DFT results

[r2SCAN with HSE06 band edges] Ba2Sn3O8 (C2/m), K on Ba's site: spectral width of the emission at room temperature (e⁻ capture, initial q = 0) = 0.67 eV